Calculations on SiN_ads → N_ads + Si_ads on the (10-15) surface of ruthenium with RPBE//rev-vdW-DF2 (remark: not checked against measurements) yield a reaction energy at infinite separation of the adsorbed species of -0.65 eV.